Calculated properties

## Zr3Ti2Pt3 (P6_3/mcm, #193), neutral V_{Ti} center, 32-atom cell
HISS results
mean density of states in a window of roughly ±0.4 eV centred on EF: 0.607 states/eV per atom

## chalcopyrite CuGaSe2 (I-42d, #122), Hf_{Cu} center, 1 in 8
r²SCAN results
lattice parameter a: 5.666 Å
lattice parameter c: 11.33 Å
average distance from the dopant site to its 4 nearest neighbors: 2.546 Å
atomic volume change ΔΩ/Ω0: 4.218 %

## Pd2AsTe(11-20) surface (P-6m2, #187), 6.0 Å film
GGA-PBEsol results
mean density of states in a window of roughly ±0.2 eV centred on EF: 0.546 states/eV per atom

## Ca2Cu3Zn (Fmmm, #69), neutral Zn_{Cu} center (site 1 of 2), 36-atom cell
r2SCAN+rVV10 results
mean density of states in a window of roughly ±0.4 eV centred on EF: 0.442 states/eV per atom

## CdZn3O4 (R-3m), Al substituting for Zn (site 2 of 2), 8.33% Al
r²SCAN results
lattice parameter a: 3.076 Å
lattice parameter c: 30.76 Å
average distance from the dopant site to its 6 nearest neighbors: 1.979 Å
atomic volume change ΔΩ/Ω0: 0.096 %

## CaRuBN (P4/nmm, #129)
r²SCAN results
mean density of states in a window of roughly ±0.4 eV centred on EF: 0.479 states/eV per atom

## ScInGaN3 (C2/m, #12), Cd_{Ga} center (site 1 of 2), 1 in 4
LDA results
remark: doubtful: it includes the strain energy of another functional's geometry
ΔE_sub: 2.81 eV

## Nb4AlC2P (P-6m2, #187), Ge_{Al} center, 1 in 4
r²SCAN results
lattice parameter a: 3.228 Å
lattice parameter c: 12.54 Å
average distance from the dopant site to its 12 nearest neighbors: 3.031 Å
atomic volume change ΔΩ/Ω0: -0.270 %

## TiS3 (P21/m), La substituting for Ti, 1 in 8
r²SCAN results
remark: doubtful: it includes the strain energy of another functional's geometry
ΔE_sub: -0.34 eV

## HfZr2Pd4As4 (P1, #1), neutral As_{Zr} center (15-fold site), 33-atom cell, from the pure elements
HSE results
remark: doubtful: it includes the strain energy of another functional's geometry
E_f: 3.79 eV

## NaLiTiTeO6 (R3, #146)
HSE results
formation energy: -2.08 eV per atom

## Ni2Zn2Ge (P-3m1, #164)
HSE results
mean density of states in a window of roughly ±0.2 eV centred on EF: 0.341 states/eV per atom

## Ag9In4 (P-43m), neutral Ag vacancy (site 5 of 6), 52-atom cell
r²SCAN results
avg. 1NN radial relaxation around the defect (+ outward, − inward): -0.045 Å
largest displacement of a host atom: 0.272 Å

## Cd6HgS6Se (R3m, #160), neutral V_{S} center (site 2 of 6), 42-atom cell, from the pure elements
HSE results
remark: doubtful: it includes the strain energy of another functional's geometry
E_f: 2.80 eV

## YScZnIn (P4_2/mmc, #131)
r2SCAN+SOC results
mean density of states in a window of roughly ±0.4 eV centred on EF: 0.650 states/eV per atom

## Sr2MgIn2 (P4/mbm), Sn substituting for In, 1 in 12
GGA-PBEsol results
ΔE_sub: -0.60 eV